Calculated properties

According to LDA, the (100) surface of RbCuFCl2 (I4/mcm) (7.3 Å film) has a work function φ of 6.51 eV.
According to WC, the point defect Ta_In in Cu3Au-type Pt3In (1/8 substitution) (remark: doubtful: it includes the strain energy of another functional's geometry) has an energy of substitution of -2.37 eV.
At the LDA level, the (010) surface plane of NiTi (Pnma, No. 62) (4.1 Å slab) shows a DOS near EF (about ±0.2 eV) of 1.098 states/eV per atom.
At the HSE12 level, V2W (P63/mmc) shows a DOS near EF (about ±0.4 eV) of 0.354 states/eV per atom.
At the GGA-PBEsol level, the point defect Ta_Nb in 1T-niobium(IV) sulfide (P-3m1, No. 164) (1/9 substitution) shows a DOS near EF (about ±0.4 eV) of 0.499 states/eV per atom.
At the vdW-DF-cx level, Sr4Cd2BiSb3 (Cm, No. 8) (remark: doubtful: it includes the strain energy of another functional's geometry) shows a formation energy referenced to the Cmc21 phases of Sr2CdSb2 and Sr2CdBi2 of 0.039 meV/atom.
According to r2SCAN+D3(BJ), vanadium substituting for tantalum in TaPdCu4 (F-43m, No. 216) (1/4 substitution) (remark: doubtful: the average over energy may be far from the value at the Fermi level itself, and can even change the other way) has a DOS near EF (about ±0.4 eV) of 0.492 states/eV per atom.
According to PET-OMat-S (machine-learned potential), the neutral point defect Vac_C (site 1 of 3) in Sn3Ge8C3 (Cm, No. 8) (42-atom supercell, referenced to the pure elements) has a defect formation energy of -0.96 eV.
At the r²SCAN level, ZrPd2Au (I4/mmm, No. 139) shows a DOS near EF (about ±0.2 eV) of 0.323 states/eV per atom and an average Fermi velocity of 6.030 10⁵ m/s.
According to HSE, the (001) surface plane of Sc2InN3 (Cmcm, No. 63) (6.8 Å slab) has an average nearest-neighbor distance of 2.208 Å, a geometric slab thickness excluding atomic radii of 4.612 Å and a closest atom–atom distance of 2.171 Å.
According to r²SCAN, the neutral point defect Vac_N (site 4 of 5) in Ti3Cr3CN5 (P3m1, No. 156) (48-atom supercell, referenced to the pure elements) (remark: not the ground state) has a defect formation energy of 2.28 eV.
According to r²SCAN, a thin (001)-oriented layer of AuIn (approx. thickness 13 Å, Sn instead of the outermost In) has a work function φ of 4.51 eV.
At the PBEsol+DMFT level, the neutral point defect He_i in Cr3N (P312, No. 149) (24-atom supercell) shows a largest paramagnetic-state d-shell local moment at long times of 0.433 μ_B and a largest instantaneous d-shell magnetic moment of 2.068 μ_B.
At the optB88-vdW level, the point defect Si_Al (site 1 of 3) in MnAl6 (Cmcm, No. 63) (1/36 substitution) shows a DOS near EF (about ±0.4 eV) of 0.315 states/eV per atom.
According to HISS, Zr substituting for Nb (15-fold site) in Nb5AlSn2 (C2/c) (1 in 20) (remark: doubtful: the cells may differ in a second way, such as a distortion that only some of them made, so their differences needn't come from the stated change) has a DOS near EF (about ±0.4 eV) of 0.408 states/eV per atom.
According to r2SCAN+rVV10, the neutral point defect Vac_Mg in MgZr2N (R3m, No. 160) (28-atom supercell) has a DOS near EF (about ±0.4 eV) of 0.639 states/eV per atom.
According to GGA-PBEsol, Nb4ZnC2As (Amm2, No. 38) has an average volume per atom of 14.1 Å³/atom.
According to MS-PBEl, a thin (100)-oriented layer of LaIrGeN (slab thickness of about 10 Å, surface indexed in the ordered cell) has a DOS near EF (about ±0.2 eV) of 0.352 states/eV per atom.
According to r²SCAN, the (110) surface plane of RbHgBr3 (C2/m, No. 12) (8.3 Å slab) has a surface formation energy of 0.10 J m-2.
According to LDA, Sc4Rh7Ge6 (Im-3m) has a DOS near EF (about ±0.4 eV) of 0.452 states/eV per atom.
At the HSE12 level, the neutral point defect Vac_Mg (8-fold site) in Mg4Y5Ag (P4/mmm, No. 123) (40-atom supercell) shows a DOS near EF (about ±0.4 eV) of 0.722 states/eV per atom.
At the GGA-PBEsol level, Pt2Pd2Ni5 (C2/m, No. 12) shows a bulk modulus B of 230 GPa.
According to GGA-PBEsol, Na2ZnFeF6 (Amm2, No. 38) has an average volume per atom of 11.5 Å³/atom.
According to HSE, the neutral point defect O_i in Sr2Au2Al (Fdd2, No. 43) (30-atom supercell, referenced to the pure elements) (remark: doubtful: it includes the strain energy of another functional's geometry) has a defect formation energy of -4.67 eV.
At the GGA-PBEsol level, the (101) surface of Co8Al (I4/mmm) (9.4 Å film) shows a surface formation energy of 2.92 J m-2.
According to HSE, the (11-20) surface plane of VCo2Si3 (R3m, No. 160) (5.6 Å slab) has a calculated E_gap of 0.00 eV.
At the HSE12 level, the (010) surface of In2AlP3 (Cm) (6.1 Å film) shows a calculated minimum direct band gap of 1.601 eV.
At the HSEsol level, Ge substituting for Sn (site 1 of 3) in LaV6Sn6 (P6/mmm) (1 in 18) shows a DOS near EF (about ±0.4 eV) of 0.373 states/eV per atom.
According to LDA, chalcopyrite zinc silicon diarsenide has an average volume per atom of 20.7 Å³/atom.
At the HSE level, a neutral Al vacancy (next to 2 As and 2 Sb) in In3Al2AsSb4 (Imm2) (30-atom cell) (remark: doubtful: the moment doesn't fit the electron count, so bands are partly filled on this k-mesh) shows a calculated widest band gap in the vicinity of the Fermi level of 0.245 eV, a calculated E_LUMO − E_HOMO of 0.000 eV, a net magnetic moment of the simulation cell (spin only) of 1.5 μ_B and a largest single-site spin moment (m_max) of 0.331 μ_B.
According to GGA-PBEsol, the neutral point defect Vac_Te (site 2 of 4) in Pb2SnSeTe2 (P1, No. 1) (24-atom supercell, referenced to the pure elements) (remark: doubtful) has a defect formation energy of 1.90 eV.
According to r²SCAN, a thin (001)-oriented layer of Cu2Al (film thickness ca. 8 Å, {0001} surface in the underlying hexagonal setting, Ti substitution at the outermost Al positions) has a calculated E_gap of 0.00 eV.